tetragonal HgCdBr4 [P-4m2, no. 115] | r²SCAN+rVV10 | atomic volume 32.5 A^3/atom
triclinic RhTiF6 [P-1, no. 2] | r²SCAN+U | atomic volume 13.2 A^3/atom
cubic FeNiRuGe [F-43m, no. 216] | r²SCAN | atomic volume 12.6 A^3/atom
Au4Zn5 [I4/mmm] | r²SCAN | atomic volume 15.5 A^3/atom